| formula | symmetry | system | theory | remark | defect formation energy E^f for a mid-gap Fermi level [eV] |
|---|---|---|---|---|---|
| Tl$_3$Cu$_3$Ta$_2$S$_8$ | C2 | $\mathrm{Mn_{Ta}}$, in the growth regime where the defect forms most readily | r²SCAN+rVV10 with HSE06 band edges | - | 0.71 |
| tetragonal Ba$_2$YTaO$_6$ | - | $\mathrm{La_{Ba}}$, in the growth regime where the defect forms most readily | r²SCAN with HSE06 band edges | further charges may be stable | -0.89 |
| Na$_{14}$Cd$_2$O$_9$ | P-3 | $\mathrm{Cd_{i}}$, in the growth regime where the defect forms most readily | r²SCAN with HSE06 band edges | further charges may be stable | -0.02 |
| alpha-Al2O3 | R-3c | Ti on Al's site, in the growth that favours it most | r²SCAN with HSE06 band edges | - | 0.56 |
| Ba$_2$LaTaO$_6$ | P2$_1$/c | $\mathrm{W_{Ta}}$, in the growth regime where the defect forms most readily | r²SCAN with HSE06 band edges | further charges may be stable | -0.83 |
| Mg$_2$TaN$_3$ | C2/m | $\mathrm{Tm_{Mg}}$, 4g (0, 0.34, 0), in the defect's most favourable growth limit | r²SCAN with HSE06 band edges | further charges may be stable | -0.49 |
| 2H-barium nickelate | P6₃/mmc | Y_Ba, in the growth environment that most promotes this defect | r²SCAN with HSE06 band edges | further charges may be stable | 1.45 |
| ZrP2O7 | Pnnm | Hf on Zr's site, in the growth that favours it most | r²SCAN with HSE06 band edges | The perfect crystal gains by a distortion that a defect or a carrier set off in another calculation, so it is probably unstable at 0 K, and these numbers are for the undistorted form | 0.20 |
| Ba2ZnSi2O7 | C2/c | La on Ba's site, in the growth that favours it most | r²SCAN with HSE06 band edges | further charges may be stable | 0.00 |
| NaCuTiS3 | Pnma | Ti on Cu's site, in the growth that favours it most | r²SCAN with HSE06 band edges | - | 0.56 |
| Ruddlesden-Popper SrLa$_2$Al$_2$O$_7$ | I4/mmm | vanadium incorporated on the Al sublattice, in the growth regime where the defect forms most readily | r²SCAN with HSE06 band edges | - | -0.59 |
| Ba$_5$V$_3$O$_{12}$F apatite | - | $\mathrm{La_{Ba}}$, 4f site at (1/3, 2/3, 0.0), at the chemical potential limit minimizing the defect formation energy | r²SCAN with HSE06 band edges | further charges may be stable | -0.88 |
| NbO(AsO4) | P4/n | Ti on Nb's site, in the growth that favours it most | r²SCAN with HSE06 band edges | further charges may be stable | 0.87 |
| clinopyroxene CaZnGe$_2$O$_6$ | C2/c | $\mathrm{Sb_{Ge}}$, in the growth regime where the defect forms most readily | r²SCAN with HSE06 band edges | further charges may be stable | 0.96 |
| hexagonal BN | - | $\mathrm{Re_{B}}$, in the growth regime where the defect forms most readily | r²SCAN+rVV10 with HSE06 band edges | - | 6.52 |
| BaMgO2 | P4/nmm | Mn on Mg's site, in the growth that favours it most | r²SCAN with HSE06 band edges | - | -0.75 |
| triclinic Mg$_2$V$_2$O$_7$ | - | $\mathrm{Mg_{V}}$, Wyckoff position 2i (0.36, 0.29, 0.86), at the chemical potential limit that most favours the defect | r²SCAN with HSE06 band edges | - | 5.25 |
| hexagonal La$_2$O$_3$ | P-3m1 | $\mathrm{W_{La}}$, in the growth regime where the defect forms most readily | r²SCAN with HSE06 band edges | further charges may be stable | 0.58 |
| 1:2 ordered perovskite Ba$_3$MgTa$_2$O$_9$ | - | $\mathrm{H_{i}}$, in the growth regime where the defect forms most readily | r²SCAN with HSE06 band edges | - | 0.74 |
| In$_3$GaO$_6$ | R-3 | $\mathrm{Ga_{i}}$, in the growth regime where the defect forms most readily | r²SCAN with HSE06 band edges | further charges may be stable | -0.97 |
| Sr$_2$MgWO$_6$ | I4/m | $\mathrm{Sr_{Mg}}$, in the growth regime where the defect forms most readily | r²SCAN with HSE06 band edges | - | 2.11 |
| Ba$_2$Y$_2$O$_5$ | C2/m | $\mathrm{K_{Ba}}$, in the growth regime where the defect forms most readily | r²SCAN with HSE06 band edges | - | -0.41 |
| rhombohedral BaTiO$_3$ | R3m | $\mathrm{Ba_{i}}$, in the growth regime where the defect forms most readily | r²SCAN with HSE06 band edges | - | 6.03 |
| Zn$_2$WO$_4$ | C2/c | $\mathrm{Nb_{W}}$, in the growth regime where the defect forms most readily | r²SCAN with HSE06 band edges | - | -0.04 |